Q: What does HSE06 give for the (20-1) surface of α-Zr2O(PO4)2 (C2/m) (ending in O over O and P, from the bulk band edges)?
A: The E_vac − E_CBM is 2.98 eV.

Q: What does r2SCAN give for the La2MgRuO6(10-11) surface (#148) (terminated by Mg over O, from the bulk band edges)?
A: The E_vac − E_CBM is 1.61 eV.

Q: What does r²SCAN+U give for the heterosite ferric phosphate(010) surface (terminated by O over FePO2, from the bulk band edges)?
A: The E_vac − E_CBM is 5.97 eV.

Q: What does r²SCAN+rVV10 give for the (0001) surface of W7MoSe16 (P-6m2) (ending in 4 Se over W3Mo, from the bulk band edges)?
A: The E_vac − E_CBM is 3.97 eV.

Task: estimate the r²SCAN+U result for a (111) slab of cesium hexafluorocobaltate(IV) (#225) (terminated by Cs over 3 F, from the bulk band edges).
Answer: E_vac − E_CBM 5.23 eV

Q: What does r2SCAN give for the RhSbO4(101) surface (#109) (terminated by Sb over O, from the bulk band edges)?
A: The E_vac − E_CBM is 3.85 eV.

Q: What does r²SCAN+rVV10 give for the ordered In0.5Al0.5Cl2(001) surface (#62) (terminated by 2 Cl over In, Al and Cl, from the bulk band edges)?
A: The E_vac − E_CBM is 2.44 eV.

Q: What does HSE06 give for the Fe2O(SO4)2(110) surface (#12) (terminated by a half-occupied layer of O over O, S, a half-occupied layer of O and Fe, from the bulk band edges)?
A: The E_vac − E_CBM is 6.02 eV.